1. zinc silicon nitride in R3m, No. 160: PBE+D3(BJ) atomic volume 10.5 A^3/atom